Computed values

Compound; Symmetry; Case; Method; Remark; Electron effective mass m* [m_e]
P2Se3; P-3m1; -; r²SCAN+D3(BJ); doubtful: the gap is so narrow that the bands may be inverted; 0.10
FrInS2; C2/c; -; r2SCAN; -; 0.31
Ga2Te5; Cmc21; -; LDA; -; 0.29
InAlN2; P3m1; +1.5% uniaxial strain along [0001]; PBEsol+D3(BJ); -; 0.13